Computed values

When ordered Ge0.5Si0.5P (No. 8) is calculated with PET-OMat-S+D3(BJ) (machine-learned potential), the G_Hill is 27.38 GPa and the VRH Young's modulus is 62.46 GPa.
We ran DFT (PBEsol) on a (11-20) slab of Ru2PtNi (No. 156) (6.7 Å thick layer) and found that its mean density of states in a window of roughly ±0.2 eV centred on E_F is 1.516 states/eV per atom.